Task: estimate the r²SCAN+rVV10 result for amorphous Si89N11 at 2.512 g/cm³ (remark: a learned potential made the glass; this method failed its lab check; its conductivities tend to be low).
Answer: Allen–Feldman κ at 600 K 0.857 W/mK

Task: estimate the r²SCAN+rVV10 result for non-crystalline Ge₁₅Se₆₈Te₁₇ (remark: a learned potential made the glass).
Answer: volumetric mass density 4.509 g/cm3, Young's modulus E 15.179 GPa, average coordination number Z 2.337, bond length (mean) 2.443 angstrom and energy of formation -0.042 eV atom⁻¹

Q: What does r²SCAN+rVV10 give for non-crystalline 41.8Al₂O₃–58.2ZrO₂ (mol%) (remark: a learned potential made the glass)?
A: The isochoric specific heat capacity from harmonic phonons at 100 K is 0.189 kJ/(kg K), the isochoric specific heat capacity from harmonic phonons at 150 K is 0.319 kJ/(kg K), the isochoric specific heat capacity from harmonic phonons at 200 K is 0.429 kJ/(kg K), the isochoric specific heat capacity from harmonic phonons at 250 K is 0.516 kJ/(kg K), the isochoric specific heat capacity from harmonic phonons at 300 K is 0.582 kJ/(kg K) and the isochoric specific heat capacity from harmonic phonons at 400 K is 0.670 kJ/(kg K).

Q: What does r²SCAN+rVV10 give for amorphous C43H29N15Si13 at 1.940 g/cm³ (remark: a learned potential made the glass)?
A: The pressure (p) is 1.0 GPa.

Q: What does r²SCAN+rVV10 give for non-crystalline C₅₄B₂₆Si₁₁N₉ (ρ = 2.165 g/cm³) (remark: a learned potential made the glass; this method failed its lab check; its conductivities tend to be low)?
A: The κAF at 300 K is 1.34 W/mK and the thermal diffusivity α at 300 K is 0.729 mm²/s.

Task: estimate the r²SCAN+rVV10 result for non-crystalline Sb₂₆Ge₁₈Se₅₆ (remark: a learned potential made the glass).
Answer: density d 4.93 g/cm3

Task: estimate the r²SCAN+rVV10 result for non-crystalline Ge₅₀S₂₅Se₂₅ (remark: a learned potential made the glass).
Answer: ion-clamped dielectric constant 10.2 and εs 18.6

Task: estimate the r²SCAN+rVV10 result for amorphous Hf53Zr47 oxide (remark: a learned potential made the glass).
Answer: ion-clamped dielectric constant 4.58 and εs 22.7